Computed values

HfO2 with a crystalline Ir3Zn metal gate, with 4.5 interfacial O atoms per nm² by r²SCAN with HSE06 band edges (remark: a learned potential made the glass; doubtful) => Schottky barrier Φ_p 2.362 eV
HfO2 with a crystalline Ta3ZrC4 metal gate, with 7 interfacial O atoms per nm² by DFT-r2SCAN (remark: a learned potential made the glass; this method failed its lab check) => gate electrode EWF 3.823 eV
tetragonal AgLaOS(102) covered by tetragonal InGaAs2(100) [zincblende (110)] by r²SCAN+rVV10 => work of separation W_sep 0.79 J/m², minimum atom–atom distance between film and substrate 2.23 Å, interface dipole 0.92 eV
Im-3m W(110) on Fm-3m Ba2MgWO6(110) by r²SCAN+rVV10 (remark: this method failed a lab check: work of separation) => work of separation W_sep 1.82 J/m²
In0.25Ga0.75As/GaAs(001) heterostructure with an interfacial As atom replaced by Se, impurity sheet density 1.56×10¹⁴ cm⁻² by DFT-HSE06 => impurity segregation energy (interface minus bulk GaAs) -0.11 eV, impurity segregation energy (interface minus bulk In0.25Ga0.75As) 0.04 eV, ΔE for solute transfer (bulk GaAs → bulk In0.25Ga0.75As) -0.15 eV
F-43m SiC(110) on Pm-3m CsAu(110) by r²SCAN+rVV10 => work of separation W_sep 1.09 J/m², minimum atom–atom distance between film and substrate 2.41 Å, interface dipole 2.82 eV
C15 LuIr2(111) covered by fcc Pd(111) by r²SCAN+rVV10 => work of separation W_sep 4.59 J/m², minimum atom–atom distance between film and substrate 2.50 Å, CPD 1.38 eV
trigonal SrMg2As2(10-11) covered by tetragonal SrAu2O4(112) by r²SCAN+rVV10 with HSE06 band edges => barrier height for holes going from SrAu2O4 to SrMg2As2 -1.55 eV, barrier height for electrons going from SrMg2As2 to SrAu2O4 -0.28 eV
4H-SiC(0001)/Nb interface by DFT-r2SCAN => energy per unit interface area 0.59 J/m²
ScIr2 on N-terminated diamond(111) by r²SCAN with HSE06 band edges (remark: this method failed its lab check) => Schottky barrier Φ_n 0.72 eV, Schottky barrier Φ_p 4.57 eV
B in place of Ge or Si at the interface of SiO2 on Si0.5Ge0.5(001), 1.62×10¹⁴ per cm² by DFT-HSE06 (remark: an idealized interface; this method failed its lab check) => impurity segregation energy (interface minus bulk Si0.5Ge0.5) -0.23 eV
orthorhombic SnS(100) covered by tetragonal Ti5Te4(110) by r²SCAN+rVV10 (remark: this method failed a lab check: work of separation) => work of separation W_sep 0.41 J/m²
β-W(110)/tetragonal AlInAs2(100) [zincblende (110)] by r²SCAN+rVV10 with HSE06 band edges (remark: this method failed a lab check: a barrier's change between two metals on one substrate) => Schottky barrier Φ_n 0.52 eV, Schottky barrier Φ_p 0.88 eV
La in place of Ti at the interface of TiSi(101) on Si(001), 1.69×10¹⁴ per cm² by DFT-r2SCAN (remark: another sort of site lies lower; an idealized interface; this method failed its lab check) => impurity segregation energy (interface minus bulk TiSi) -1.38 eV, dopant-induced shift of the electron Schottky barrier -0.11 eV
Al(111) on a CoSi(110) substrate by r²SCAN+rVV10 => interfacial separation 1.34 Å
rhombohedral GeSb2Te4(0001) covered by cubic Ir(111) by r²SCAN+rVV10 => minimum atom–atom distance between film and substrate 2.57 Å, interface dipole 1.10 eV